DFT results

compound, space group, theory, energy of formation [eV per atom]
YCuP2Se6, P-31c, rev-vdW-DF2, -0.51